Calculated properties

Compound; Symmetry; Theory; Remark; Result
In3GaSb4Se4; No. 8; DFT-LDA; -; "directionally averaged hole effective mass (harmonic mean) 0.700 m₀; mixing energy relative to InSbSe and GaSbSe in the Pm structure 6.026 meV/atom"
ScPdP; No. 216; GGA-PBEsol; -; "directionally averaged hole effective mass (harmonic mean) 0.244 m₀; G_H 43.75 GPa; aggregate Young's modulus Y (VRH) 118.1 GPa; C11 164.9 GPa; C12 114.4 GPa"
Cs2SiCl6; No. 225; TASK; doubtful; directionally averaged hole effective mass (harmonic mean) 2.724 m₀
Ba4AsBiO; No. 107; TASK; -; directionally averaged hole effective mass (harmonic mean) 0.414 m₀